We ran r2SCAN meta-GGA on scandium zirconium silicide (ScZrSi4) [Amm2] and found that its ΔEf is -0.60 eV/atom.
We ran DFT (PBEsol) on strontium gold silicide (SrAu2Si2) [I4/mmm] and found that its ΔEf is -0.56 eV/atom.
When LiScSiAs [P4/nmm] is calculated with DFT (PBEsol), the net spin moment is 0.00 μ_B/atom.
We ran r2SCAN meta-GGA on hafnium nitride iodide (HfNI) [Cmcm] and found that its ε_inf is 5.19.
When InGa2Se3 [C2/m] is calculated with r2SCAN+rVV10, the theoretical electronic band gap is 1.45 eV.
We ran r2SCAN+rVV10 on Cd2O6TeTl2 [C2/m] and found that its net spin moment is 0.00 μ_B/atom.
When rubidium tribromide (RbBr3) [Pnnm] is calculated with r2SCAN with independent particles and HSE06's gap, the ion-clamped dielectric constant within the independent-particle approximation (IPA) is 3.82, the Abbe number is 9.1, the polarization anisotropy of the absorption onset is 0.49 eV and the α at λ = 589 nm is 0.00 per μm.
We ran r2SCAN+rVV10 on Na5Li2P5O16 [Cc] and found that its volume per atom is 12.7 Å³/atom.
We ran r2SCAN+D4 on O6PoTe2 [P21/c] and found that its volume per atom is 13.8 Å³/atom.
We ran Boltzmann equation in PET-MAD, on a structure that the potential relaxed and DFT didn't on rubidium indium telluride (RbInTe2) [I4/mcm] (temperature: 300) and found that its mean lattice thermal conductivity κL at 300 K (BTE, machine learning potential) is 1.18 W/mK, its largest principal value of the lattice thermal conductivity tensor at 300 K (machine learning interatomic potential, phonon BTE) is 2.08 W/mK, its lowest directional lattice thermal conductivity at 300 K from the Boltzmann transport equation with a machine-learning interatomic potential is 0.73 W/mK, its ratio of largest to smallest principal lattice thermal conductivity at 300 K from the phonon Boltzmann equation with a machine-learnt potential is 2.84, its isotopically pure mean κL at 300 K (MLIP, BTE) is 1.19 W/mK and its mean ratio of phonon linewidth to phonon frequency at 300 K from the Boltzmann equation with MLIP force constants is 2.6 %.
We ran r2SCAN meta-GGA on intermetallic SrPb3Bi4 [Pm-3m] and found that its volume per atom is 35.5 Å³/atom.
We ran DFT (PBE) on YbAg4 [Pnma] and found that its theoretical electronic band gap is 0.00 eV.
When AsRaS3 [C2/m] is calculated with G0W0@r2SCAN (with r2SCAN's spin-orbit coupling added), the theoretical direct QP gap (G₀W₀+SOC) is 3.18 eV and the theoretical direct QP gap minus fundamental QP gap (G_0W_0, SOC included) is 0.00 eV.
We ran r2SCAN meta-GGA on intermetallic Li2PbBi [Fm-3m] and found that its lowest principal plasma energy is 8.45 eV, its total solar absorptance of a smooth, flat surface is 11 %, its negative of the ratio of the real to the imaginary part of the permittivity at 300 nm is 0.00, its optical reflectivity at a wavelength of 300 nm is 19 %, its T_vis (daylight, 10 nm thick film) is 37 % and its polarization-dependent reflectance difference (300 nm) is 0 points.
When LiScTe2 [P-3m1] is calculated with r2SCAN+rVV10, the volume per atom is 25.6 Å³/atom.
We ran PBE, for the best-conducting or the mean polarisation on hafnium tantalum nitride (Hf2TaN4) [Cmmm] (wavelength: 633, thickness: 10) and found that its energy of the lowest-lying plasmon mode for the most conducting or the mean polarization is 1.59 eV and its interband onset energy (interband ε₂ = 1, best-conducting or average polarisation) is 0.60 eV.
We ran time-dependent r2SCAN on cesium aluminate (CsAlO2) [Fd-3m] and found that its main peak position of the TDDFT energy-loss function is 23.7 eV.
When CoSbTe [P213] is calculated with r2SCAN meta-GGA, the volume per atom is 20.3 Å³/atom.
When Na3BO3 [Cmc21] is calculated with r2SCAN meta-GGA (remark: without LO-TO splitting), the maximum zone-center phonon frequency (no LO-TO splitting) is 1265 cm⁻¹.
We ran HSE06 hybrid DFT on calcium thorium nitride (CaThN2) [I41/amd] and found that its ΔEf is -1.47 eV/atom.
We ran a learned potential, quasi-harmonic to first order, on a structure that the potential relaxed and DFT didn't on iridium zinc germanide (Ir2ZnGe) [Fm-3m] and found that its MLIP-predicted CLTE at T = 300 K, averaged over the three axes is 9.5 ppm/K, its mean αL (ML potential, 300–1000 K) is 9.8 ppm/K, its mean Grüneisen constant at 300 K using a machine-learned force field is 2.35, its (∂P/∂T)_V at 300 K from a machine-learned interatomic potential is 6.77 MPa/K, its axial thermal expansivity along a at T = 300 K using a machine-learned force field is 9.5 ppm/K and its MLIP-predicted axial thermal expansion coefficient αb at 300 K is 9.5 ppm/K.
When intermetallic ScHfOs2 [Fm-3m] is calculated with r2SCAN meta-GGA, the electrical resistivity due to phonon scattering at 300 K in the direction of highest conductivity, calculated with r²SCAN is 5.69 μΩ-cm, the maximum-to-minimum directional resistivity ratio from the r²SCAN functional is 1, the electrical resistivity due to phonon scattering at 77 K, calculated with Ziman's formula and the r2SCAN functional is 0.88 μΩ-cm, the temperature coefficient of resistivity (TCR) due to electron-phonon scattering at 300 K, calculated with r2SCAN is 0.364 % per K, the Drude relaxation time at 300 K (r2SCAN) is 20.9 fs and the ħω_p (r²SCAN) is 6.41 eV.
When intermetallic ScFe2 [Fd-3m] is calculated with phonons alone in PBEsol, with the spins held in order, at 300 K, the ρph(300 K) is 20.83 μΩ-cm and the electron mean free path due to electron-phonon scattering at 300 K is 7.2 nm.
When intermetallic MgPd2Ga [Fm-3m] (wavelength: 633, thickness: 10) is calculated with PBEsol, from the optical spectrum, the intraband plasma energy ħω_p is 7.62 eV.